[r²SCAN] Cu4HfO4 (Immm): density = 6.87 g/cm^3, energy above the convex hull of competing phases = 125 meV/atom, cohesive energy Ec = 5.18 eV/atom